Calculated properties

BiSn2AgNi3 (Cm), (010) surface, 8.3-Å-thick slab
functional: LDA
work function: 4.6 eV

ScCaSe2 (R-3m), (10-10) surface, 5.7-Å-thick slab
functional: LDA
work function: 3.6 eV

GaAg2SrS4 (I-42m), (100) surface, 10.1-Å-thick slab
functional: HISS
work function: 6.7 eV

Fe2Ge, film with its surfaces parallel to the (10-10) planes, thickness of about 11 Å, with substitution of the outermost Fe by Pt
functional: SCAN+rVV10
work function: 5.1 eV